DFT-r2SCAN gives ZrTiW2N5 (R3m) a magnetic moment of 0.00 μB per atom.